Q: What does transition-state theory on rev-vdW-DF2//r2SCAN+rVV10 (no better than guessing on published processes) give for the initial uptake of MoCl5 after the inhibitor thiophene (100 Pa; a layer with a one-molecule gap in each cell wherever it stays) on bare W(110) versus amorphous Si₃N₄ with 4.3 NH₂ and 4.3 NH per nm² (precursor pressure of 10 Pa) (remark: this method missed its lab check on sticking probabilities; first steps on ideal surfaces, not a film's selectivity; one patch of a glass that a learned potential made; the slab has a lower form; this approach missed its lab check on selectivity; uptake on Si3N4 may be too high; uptake on W(110) may be too high)?
A: The log10 of the relative uptake rate on W(110) versus Si₃N₄ at 250 °C is 0.0 and the log10 of the relative uptake rate on W(110) versus Si₃N₄ at 400 °C is 0.5.